First-principles data

reaction Rh(acac)(cod)* → Rh(cyclo[CH2CH2CHCHCH2CHCHCH])(acac)* + H* on Rh(111), acac: acetylacetonate, cod: 1,5-cyclooctadiene
functional: r2SCAN+rVV10//rev-vdW-DF2
remark: the same calculation in rev-vdW-DF2 missed its lab check; the slab's lower magnetic state isn't used
ETS − EIS, with the adsorbed reactant as initial state: 0.71 eV
TS energy vs. gas-phase reactant: -2.67 eV

a free-standing (0001) film of 5 cation layers cut from layered hexagonal (P63/mmc) GaN, indexed on a 3.3 × 3.3 × 4.7 Å cell, bare
functional: r2SCAN+rVV10
remark: not checked against measurements
mean bond distance from surface N to its 4 nearest-neighbor cations: 2.01 angstrom
average Bader charge of 4-fold coordinated surface N: -1.61 e

Ru(0001) (clean surface), reaction C6H13S* + H2 → HexSH + H* at a full inhibitor layer of hexanethiol (bound by HexSH → C6H13S* + ½ H2; 5.7 per nm²), 1.57 nm² supercell, gas pressure 10 Pa
functional: transition-state theory on optB88-vdW//r2SCAN+rVV10
remark: r2SCAN+rVV10 missed its lab check on layers' densities and losses; a higher saddle may lie on the way; a lower path may exist; the loss may only thin the layer
log10 of the net turnover frequency in s⁻¹ at 150 °C, neglecting competing reactions: -18.6
log10 of the net turnover frequency in s⁻¹ at 250 °C, neglecting competing reactions: -13.3
log10 of the net turnover frequency in s⁻¹ at 350 °C, neglecting competing reactions: -9.7
log10 of the net turnover frequency in s⁻¹ at 450 °C, neglecting competing reactions: -7.2

Cu(111) (clean surface), reaction CoCp2 → C10H9Co* + H* (by C-H scission; CoCp2 = bis(cyclopentadienyl)cobalt) at a full inhibitor layer of aniline (bound by aniline → C6H6N* + ½ H2; 5.4 per nm²), 1.48 nm² supercell, gas pressure 10 Pa
functional: transition-state theory on rev-vdW-DF2//r2SCAN+rVV10
remark: not checked against measurements; a structure isn't fully relaxed; a surface atom is drawn up, over an unknown barrier; from a constrained structure, not a true saddle; the final products' energy is unknown; with estimated vibrations
log10 of the net turnover frequency in s⁻¹ at 150 °C, neglecting competing reactions: -27.0
log10 of the net turnover frequency in s⁻¹ at 250 °C, neglecting competing reactions: -22.1
log10 of the net turnover frequency in s⁻¹ at 350 °C, neglecting competing reactions: -18.7

reaction RuH2(PF3)4(g) + 6 Al(C2H5)3(g) → RuAl6(s) + 4 PF3(g) + 18 C2H4(g) + 10 H2(g), per RuH2(PF3)4 consumed
functional: rev-vdW-DF2
remark: this method missed its lab check, putting depositions too far uphill
electronic contribution to the reaction energy: 15.85 eV
ΔG at 200 °C with each gas at 1 bar: -2.57 eV
ΔG at 300 °C with each gas at 1 bar: -5.82 eV
ΔG at 400 °C with each gas at 1 bar: -9.04 eV

gas-phase dissociation GaCl2(NC4H8)⁺ → GaCl2 + NC4H8⁺ (rearranged), ligand: pyrrolidino
functional: ωB97M-V//ωB97X-D3(BJ)
remark: not checked against measurements
energy of dissociation at 0 K: 0.23 eV

gas-phase dissociative electron attachment e⁻ + BCl2(OSiMe3) → BCl(OSiMe3)⁻ (as loosely held pieces) + Cl
functional: B2GP-PLYP-D3(BJ)//ωB97X-D3(BJ)
remark: not checked against measurements
thermodynamic threshold energy at 0 K: 3.93 eV

gaseous Si(SiMe3)F2, name: difluoro(trimethylsilyl)silicon
functional: ωB97X-D3(BJ)
Si-Si internuclear distance: 2.367 angstrom
r(Si-F) (center to ligand): 1.615 angstrom
F-Si-F angle (at the central atom): 105 degrees
F-Si-Si angle (at the central atom): 108 degrees

a-InZnO (In:Zn = 1:3), Zn atom (bonded to 4 O; 3.16 Å from the defect) at an O vacancy holding one H (charge +1; as H on metal; the missing O was bonded to 1 In and 3 Zn; nearest metals Zn at 1.9 Å, In at 2.1 Å, Zn at 2.3 Å, Zn at 2.8 Å and Zn at 3.2 Å)
functional: LAK on r2SCAN geometries
remark: such values missed their lab check; a learned potential made the glass; the sign means little, as η is near 1
C_Q(⁶⁷Zn): 22.5 MHz

bare β-Si3N4 (10-10) surface, surface N atom (bonded to H and 2 Si; 0.1 Å below the adsorbate-free surface's top heavy atom) beside reacted HF (split into F (on Si) and H (on N)), coverage 0.76 × 10¹⁴ cm⁻²
functional: r2SCAN+rVV10
remark: other products may be lower
length of the N–H bond: 1.02 angstrom
min. N-Si bond distance: 1.69 angstrom
longest N-Si bond distance: 1.70 angstrom

Mo(110) (clean surface), reaction InCp → In* + C5H5* (InCp = (cyclopentadienyl)indium), 1.12 nm² supercell
functional: r2SCAN+rVV10
smallest of the 5 scissile indium–carbon bond distances at the transition state: 2.79 angstrom
longest of the 5 scissile In–C bond lengths in the TS geometry: 4.55 angstrom
TS imaginary frequency (lower bound): 46 cm⁻¹
zero-point vibrational energy (ZPVE) correction to the transition-state energy vs separated reactants: -0.09 eV

In-doped wurtzite GaN with In on 33.3% of cation sites, (0001) layer biaxially strained by +3%, one Ga32In16N48 quasirandom cell, no configurational averaging
functional: PBEsol
remark: not checked against measurements
basal-plane static dielectric constant at fixed strain: 12.83
static dielectric constant along c at fixed strain: 13.66